According to r2SCAN+rVV10//rev-vdW-DF2, N(CH3)3 transfer from adsorbed AlH2(N(CH3)3) to the Al-terminated Al3Ti(110) surface (leaving adsorbed AlH2) (remark: the same calculation in rev-vdW-DF2 missed its lab check) has a reaction barrier measured from the adsorbed reactant of 0.73 eV. At the r2SCAN+rVV10//rev-vdW-DF2 level, COH* → CO* + H* on Al/Rh-terminated RhAl(110) (remark: the same calculation in rev-vdW-DF2 missed its lab check) shows a reaction barrier measured from the adsorbed reactant of 0.90 eV.